DFT results

| crystal | space group | method | result |
|---|---|---|---|
| strontium copper phosphide SrCuP | P6₃/mmc | HSE06 hybrid DFT | volume 20.9 Å³/atom |
| As₂Se₂S | P2₁ | HSE06+D3 | net moment 0.00 μB/atom |